Calculations on Ni3Cu2Zn3 [Immm] (+3% (001) biaxial strain) with r²SCAN yield a longest distance from Ni to its first shell of neighbours of 2.949 Å and a strain normal to the (001) plane of -1.962 %.
With r²SCAN, we obtain for Ru3Ni [Pmm2] a longest distance from Ni to its first shell of neighbours of 2.694 Å.